formula, symmetry, case, theory, result
Zr5Ti3N8, "P4/mmm, no. 123", "W on the Zr site (W_Zr) (site 1 of 3), 10% W", BEEF-vdW, electronic density of states near the Fermi level (within about 0.4 eV) 0.412 states/eV per atom
Rh5GaS8, I-4m2, "neutral O interstitial, 28-atom cell, from the pure elements", r2SCAN, E_f -0.91 eV
Mg2FeRh4Ge, "P4/mmm, no. 123", -, v2-sregTM, electronic density of states near the Fermi level (within about 0.4 eV) 0.300 states/eV per atom; electron spin polarization in an energy window around EF -1.75 %; max. atomic spin moment ms 3.296 Bohr magnetons
As2OSeS, "C2/m, no. 12", -, r2SCAN+D3(BJ), effective mass of electrons 0.35 m₀